DFT results

r2SCAN+rVV10 predicts that CsHIBr (space group Pm) has a field gradient Vzz (Cs) of 1.75 ×10²¹ V/m², a field gradient's asymmetry (Cs) of 0.66, a quadrupole coupling size (Cs) of 0.145 MHz, a highest NQR line (Cs) of 0.030 MHz, a field gradient Vzz (H) of 0.56 ×10²¹ V/m² and a field gradient's asymmetry (H) of 0.01.
r²SCAN predicts that Ca8Pd2Pt (space group Cm) has a nearest neighbours (Ca–Pd) of 2.87 Å and a nearest neighbours (Ca–Pt) of 2.96 Å.
In experiments on SbF3 (orthorhombic, Ama2), the formation enthalpy is -915.5 kJ/mol (298 K). r2SCAN+rVV10 predicts that SbF3 (space group Pnma) has an energy of formation of -2.50 eV/atom.
r2SCAN+rVV10 gives C₁₈H₃₄N₄O₆ (space group P1̄) a mean Bader basin volume (C) of 7.3 Å³, a mean Bader basin volume (H) of 5.7 Å³, a mean Bader basin volume (O) of 17.4 Å³ and a mean Bader basin volume (N) of 13.4 Å³.
r²SCAN gives Rh₂CrGe (space group I4/mmm) a log moment slope with log volume of 0.96 and a hydrostatic bulk modulus of 212 GPa.
r²SCAN gives Sc₃Ag₄ (space group I4/mmm) a mean Bader basin volume (Sc) of 13.5 Å³ and a mean Bader basin volume (Ag) of 23.8 Å³.
r2SCAN shifted to the HSE06 gap predicts that Ba₂SiS₈O₂₈ (space group P2₁/c) has a refractive index at long wavelengths of 1.54, an electronic permittivity of 2.36, a refractive index at 589 nm of 1.55, a birefringence at long wavelengths of 0.005, a birefringence at 589 nm of 0.005 and a Abbe number of 76.
HSE predicts that HgGaI (space group P3m1) has a calculated band gap of 0.00 eV.
r²SCAN gives Sr6PdAg5 (space group Cmmm) a permittivity at 633 nm (ε1) of -0.02 and a permittivity at 633 nm (ε2) of 12.
r²SCAN gives HfTiCSb (space group P6₃mc) a mean Bader basin volume (Hf) of 13.3 Å³, a mean Bader basin volume (Ti) of 9.8 Å³, a mean Bader basin volume (C) of 14.5 Å³ and a mean Bader basin volume (Sb) of 26.9 Å³.
r²SCAN predicts that LaScNi₄Ga₂ (space group P6̄m2) has a resistivity times mean free path along worst axis of 27.9 ×10⁻¹⁶ Ω m².
r²SCAN gives Sc₂NiRh (space group Fm3̄m) a states at the Fermi level of 0.61 per eV per atom.
r2SCAN + SOC gives Co₂ZnIn (space group Pmmm) an orbital moments (spins along a, Co) of 0.071 μB and an orbital moments (spins along c, Co) of 0.070 μB.
r2SCAN+rVV10 predicts that Cs2CePmSe4 (space group P2/m) (remark: 4f levels left out) has an energy above hull of 0.0 meV/atom, a density of 5.24 g/cm³ and a net moment without the 4f moments of Pm of 0.00 μB per formula unit.
r2SCAN+rVV10 gives C₁₁H₁₁Cl₂N₃O₃ (space group P1̄) an energy above hull of 257 meV/atom, a cohesive energy of 4.84 eV/atom and a density of 1.66 g/cm³.
r²SCAN gives Ba₃RhAu₂ (space group Pnma) a states at Fermi level with spin-orbit coupling of 0.53 per eV per atom.